Simulation summary

When LaCrCl2F4 [I4/mmm] (+2% biaxial strain in the (001) plane) is calculated with r2SCAN+rVV10, the net magnetic moment is 0.38 μB per atom. When Ru4Pt [Immm] (on the lattice of Ru4Ni) is calculated with r2SCAN meta-GGA, the density of states within about 0.2 eV of the Fermi level is 0.771 states/eV per atom.